clean β-Si3N4(0001) slab, Si atom (in Cl2HSi; bonded to H and 2 Cl, and to N of the surface) of reacted SiHCl3 (split into Cl2HSi (on N and Si) and Cl (on Si)), surface concentration Γ = 0.67 nm⁻² by r2SCAN ΔSCF on r2SCAN+rVV10 geometries (remark: not checked against measurements; the surface is metastable, as it has a lower form; other products may be lower) → shift in silicon 2p3/2 binding energy from that of silicon bonded to H and 3 Cl in SiHCl3 vapour -1.14 eV, initial-state contribution to the Si 2p3/2 XPS shift relative to Si bonded to H and 3 Cl in the isolated SiHCl3 molecule 0.24 eV, final-state (screening) contribution to the Si 2p3/2 binding-energy shift relative to Si bonded to H and 3 Cl in gaseous SiHCl3 -1.38 eV
(3OH + H2O)/GaN(0001) with one adsorbate on each top-layer Ga, Si atom (in Cl5Si2; bonded to 2 Cl and Si, and to O of the surface) of the adsorbed product of the step O-H* + Si2Cl6 → O-Si(SiCl3)Cl2* + HCl (SiCl3 = trichlorosilyl), surface concentration Γ = 0.95 nm⁻² by r2SCAN ΔSCF on r2SCAN+rVV10 geometries (remark: not checked against measurements; the slab has an unscreened polarization field; the surface is metastable, as it has a lower form; the product may have lower forms) → ΔEB(Si 2p3/2) relative to Si coordinated by 3 Cl and one Si in Si2Cl6 gas -2.02 eV, ΔBE_initial-state(Si 2p3/2) vs. Si bonded to 3 Cl and Si in Si2Cl6(g) -1.06 eV, final-state contribution to the Si 2p3/2 core-level shift relative to Si bonded to 3 Cl and Si in gas-phase Si2Cl6 -0.96 eV
OH-terminated anatase TiO2(001) (4.7 terminal OH nm⁻²), Si atom (in Cl5Si2; bonded to 3 Cl and Si) of the adsorbed product of the step O-H* + Si2Cl6 → O-Si(SiCl3)Cl2* + HCl (SiCl3 = trichlorosilyl), surface concentration Γ = 0.78 nm⁻² by HSE06 ΔSCF on r2SCAN+rVV10 geometries (remark: not checked against measurements; the real surface's full reconstruction is left out; the product may have lower forms) → ΔEB(Si 2p3/2) relative to Si coordinated by 3 Cl and one Si in Si2Cl6 gas -1.07 eV
fluorinated wurtzite ZnO(10-10), with 11.9 F per nm², Si atom (in C3H9Si; bonded to 3 C, and to F of the surface) of reacted SiMe3Cl (split into C3H9Si (on F) and Cl (on Zn)), coverage 0.75 per nm² by PBEsol ΔSCF on r2SCAN+rVV10 geometries (remark: not checked against measurements; the surface is metastable, as it has a lower form; other products may be lower) → ΔBE(Si 2p3/2) vs. Si bonded to 3 C and 1 Cl in Me3SiCl(g) 0.17 eV
SiO2(101) (α-cristobalite, OSiMe3: 2.4 nm⁻², OH: 2.4 nm⁻²), Si atom (in F2Si; bonded to 2 F, and to C and Si of the surface) of reacted SiF2 (turned into CH3F2Si (with CH3 from the slab, on Si)), surface concentration Γ = 0.61 nm⁻² by r2SCAN ΔSCF on r2SCAN+rVV10 geometries (remark: not checked against measurements; one of several forms of this termination; other products may be lower) → Si 2p3/2 XPS peak shift in binding energy, referenced to Si with 2 bonded F neighbours in SiF2 vapour -3.23 eV, Si 2p3/2 initial-state shift vs. Si bound to 2 F in SiF2(g) -1.13 eV, final-state term of ΔBE(Si 2p3/2) vs. gas-phase SiF2 (reference Si bonded to 2 F) -2.10 eV